Calculated properties

r2SCAN+rVV10 shifted to the HSE06 gap predicts that Cs₂Co₂PtSe₄ [Fmmm] has a real part of the refractive index for E ∥ a at 589 nm of 3.23, a refractive index nb at 589 nm of 3.07 and a refractive index n in the crystallographic c direction at λ = 589 nm of 2.65.
r2SCAN shifted to the HSE06 gap gives CaLaAgS₃ [Pnma] a real part of the refractive index for E ∥ a at 589 nm of 2.67, a refractive index nb at 589 nm of 2.66 and a refractive index n in the crystallographic c direction at λ = 589 nm of 2.69.
r2SCAN+rVV10 shifted to the HSE06 gap predicts that RbMnPuSe₃ [P2₁/m] has a n (λ = 589 nm, E at 34° to a) of 2.12, a refractive index (589 nm, 51° from c) of 2.46 and a refractive index nb at 589 nm of 2.47.
r2SCAN+rVV10 shifted to the HSE06 gap predicts that C₁₉H₁₃ClO [Pc] has a refractive index (589 nm, 23° from c) of 1.59, a refractive index nb at 589 nm of 2.29 and a n (λ = 589 nm, E at 29° to a) of 2.35.
r2SCAN+rVV10 shifted to the HSE06 gap gives CsPmSnS₃ [P2₁/m] a refractive index (589 nm, nearly ⊥ bc plane) of 2.36, a refractive index (589 nm, 7° from c) of 2.39 and a refractive index nb at 589 nm of 3.07.
r2SCAN+U shifted to the HSE06 gap predicts that Cr2TeO6 [P42/mnm] has an ordinary-ray index of refraction at a wavelength of 589 nm of 2.10 and a refractive index n in the crystallographic c direction at λ = 589 nm of 2.27.
r2SCAN+U shifted to the HSE06 gap gives Li₃Ni₃MnO₈ [P1̄] a refractive index at 589 nm in a direction 50° from the b axis of 2.37, a refractive index (589 nm, 34° from c) of 2.70 and a real part of the refractive index for E ∥ a at 589 nm of 2.77.
r2SCAN+U shifted to the HSE06 gap gives Cr2VMoO6 [R3] an ordinary-ray index of refraction at a wavelength of 589 nm of 2.48 and a refractive index n in the crystallographic c direction at λ = 589 nm of 2.49.
r2SCAN+rVV10 shifted to the HSE06 gap gives OsBr₅Cl [P1̄] a principal refractive index at 589 nm (axis nearly normal to the ab plane) of 2.45, a n (λ = 589 nm, E at 14° to a) of 2.90 and a refractive index at 589 nm in a direction 10° from the b axis of 4.27.
r2SCAN shifted to the HSE06 gap gives PbBiF₅ [P1] a n (λ = 589 nm, E at 60° to a) of 1.85, a refractive index at 589 nm in a direction 27° from the b axis of 1.86 and a refractive index (589 nm, 4° from c) of 1.88.
r2SCAN+U+rVV10 shifted to the HSE06 gap gives MoO₂ [R3m] an ordinary-ray index of refraction at a wavelength of 589 nm of 4.00 and a refractive index n in the crystallographic c direction at λ = 589 nm of 2.31.
r2SCAN+rVV10 shifted to the HSE06 gap predicts that Rb2PbI2F2 [I4/mmm] has an ordinary-ray index of refraction at a wavelength of 589 nm of 1.84 and a refractive index n in the crystallographic c direction at λ = 589 nm of 2.22.
r2SCAN+rVV10 shifted to the HSE06 gap predicts that RbCu₂BrCl₂ [P2₁/m] has a refractive index (589 nm, 38° from c) of 1.89, a refractive index nb at 589 nm of 1.89 and a n (λ = 589 nm, E at 18° to a) of 1.91.
r2SCAN+rVV10 shifted to the HSE06 gap gives C₃H₇ClOSn [P2₁/c] a refractive index nb at 589 nm of 1.81, a real part of the refractive index for E ∥ a at 589 nm of 1.84 and an index of refraction at 589 nm for light polarized perpendicular to the ab-plane of 1.87.
r2SCAN+rVV10 shifted to the HSE06 gap gives C₄H₄ON₂S [P1̄] a n (λ = 589 nm, E at 38° to a) of 1.58, a refractive index at 589 nm in a direction 34° from the b axis of 1.99 and a refractive index (589 nm, 39° from c) of 2.26.
r2SCAN shifted to the HSE06 gap gives KAg₂HfF₈ [P1̄] a refractive index (589 nm, 15° from c) of 0.85, a n (λ = 589 nm, E at 20° to a) of 1.51 and a refractive index at 589 nm in a direction 28° from the b axis of 1.63.
r2SCAN+U shifted to the HSE06 gap gives Ca2CrNbO6 [P21/c] a refractive index (589 nm, 14° from c) of 2.20, a n (λ = 589 nm, E at 49° to a) of 2.21 and a refractive index nb at 589 nm of 2.22.
r2SCAN+rVV10 shifted to the HSE06 gap gives Li₃YPu₂Te₆ [C2/m] a refractive index (589 nm, 10° from c) of 2.93, a n (λ = 589 nm, E at 19° to a) of 3.12 and a refractive index at 589 nm in a direction 17° from the b axis of 3.17.
r2SCAN+rVV10 shifted to the HSE06 gap gives CsCuHgS₂ [P2/c] a n (λ = 589 nm, E at 50° to a) of 2.34, a refractive index nb at 589 nm of 2.51 and a refractive index (589 nm, 24° from c) of 2.57.
r2SCAN shifted to the HSE06 gap predicts that LiO₂ [Pbca] has a real part of the refractive index for E ∥ a at 589 nm of 3.52, a refractive index nb at 589 nm of 1.62 and a refractive index n in the crystallographic c direction at λ = 589 nm of 2.57.
r2SCAN shifted to the HSE06 gap gives RbThReN₄ [P2₁/m] an index of refraction at 589 nm for light polarized perpendicular to the ab-plane of 2.18, a refractive index nb at 589 nm of 2.26 and a real part of the refractive index for E ∥ a at 589 nm of 2.56.
r2SCAN+rVV10 shifted to the HSE06 gap predicts that Sn3GeS6 [P21/m] has a refractive index (589 nm, 35° from c) of 3.03, a n (λ = 589 nm, E at 19° to a) of 3.34 and a refractive index nb at 589 nm of 3.33.
r2SCAN+U+rVV10 shifted to the HSE06 gap predicts that TlPbVCl₆ [P312] has an ordinary-ray index of refraction at a wavelength of 589 nm of 2.04 and a refractive index n in the crystallographic c direction at λ = 589 nm of 1.92.
r2SCAN+rVV10 shifted to the HSE06 gap gives Ra₃Ti₂S₇ [I4/mmm] an ordinary-ray index of refraction at a wavelength of 589 nm of 3.62 and a refractive index n in the crystallographic c direction at λ = 589 nm of 3.83.
r2SCAN+U shifted to the HSE06 gap predicts that NiPtO₃ [R3̄] has an ordinary-ray index of refraction at a wavelength of 589 nm of 2.68 and a refractive index n in the crystallographic c direction at λ = 589 nm of 2.63.
r2SCAN+U shifted to the HSE06 gap gives TlMnCr₂O₈ [C2/m] a n (λ = 589 nm, E at 8° to a) of 2.17, a principal refractive index at 589 nm (axis nearly normal to the ab plane) of 2.27 and a refractive index nb at 589 nm of 2.31.
r2SCAN+rVV10 shifted to the HSE06 gap predicts that GdIBr [Pm] has a refractive index nb at 589 nm of 1.61, a refractive index n in the crystallographic c direction at λ = 589 nm of 2.31 and a real part of the refractive index for E ∥ a at 589 nm of 3.09.
r2SCAN+U shifted to the HSE06 gap predicts that V₂O₃F [C2] has a refractive index nb at 589 nm of 3.09, a refractive index (589 nm, 46° from c) of 3.12 and a n (λ = 589 nm, E at 25° to a) of 3.55.
r2SCAN+rVV10 shifted to the HSE06 gap predicts that NH4NbO(C2O4)2·4H2O [P21/m] has a n (λ = 589 nm, E at 41° to a) of 1.60, a refractive index (589 nm, 30° from c) of 1.64 and a refractive index nb at 589 nm of 1.80.
r2SCAN shifted to the HSE06 gap predicts that Ag₅BiF₈ [I4̄] has an ordinary-ray index of refraction at a wavelength of 589 nm of 1.92 and a refractive index n in the crystallographic c direction at λ = 589 nm of 1.94.
r2SCAN+rVV10 shifted to the HSE06 gap gives La₃CuGeSe₇ [P6₃] an ordinary-ray index of refraction at a wavelength of 589 nm of 3.05 and a refractive index n in the crystallographic c direction at λ = 589 nm of 2.95.
r2SCAN+rVV10 shifted to the HSE06 gap gives C₁₅H₁₇NO₅S₂ [P2₁] a n (λ = 589 nm, E at 38° to a) of 1.69, a refractive index nb at 589 nm of 1.79 and a refractive index (589 nm, 28° from c) of 2.06.